When W$_2$Mo$_2$Se$_7$Te in P3m1, no. 156 is calculated with PET-MAD-S 1.6+D3(BJ) (machine-learned potential), the lowest optical-branch frequency at the BZ center (negative for an imaginary mode) is 10.53 cm^-1.

We ran DFT (r2SCAN) on RbAgO in I4/mmm, no. 139 ((100)-plane biaxial strain: -0.5%) and found that its E$_{strained}$ − E$_{unstrained}$ is 0.274 meV atom⁻¹ and its avg. in-plane stress (+ = tension) is -0.268 GPa.